Q: What does DFT-r2SCAN give for GdOsB$_{2}$ in Pnma?
A: The absolute value of eQV_zz/h at the boron nucleus is 0.258 MHz and the maximum boron nuclear quadrupole resonance (NQR) frequency is 0.145 MHz.